{"compound": "Ga2S2Te", "space_group": "I4_1md, No. 109", "system": "substitutional palladium on the gallium site, 1-in-12 replacement", "method": "rSCAN", "net μ_spin per cell [μ_B]": 1, "maximum local spin moment [μ_B]": 0.363}
{"compound": "Ba2WO5", "space_group": "Pnma, No. 62", "system": "substitutional tin on the tungsten site, 1-in-4 replacement", "method": "DFT (r2SCAN)", "net μ_spin per cell [μ_B]": 2, "maximum local spin moment [μ_B]": 0.417}
{"compound": "Hf4VC5", "space_group": "R-3m, No. 166", "system": "neutral missing hafnium atom (site 2 of 2), 30-atom cell, μi = μi(pure element)", "method": "DFT-PBEsol", "defect formation enthalpy ΔHf [eV]": 8.5}
{"compound": "Y4Zn3Al", "space_group": "R-3m", "system": "(10-10) surface, 4.3 Å film", "method": "r²SCAN+D3(BJ)", "work function φ [eV]": 3.2}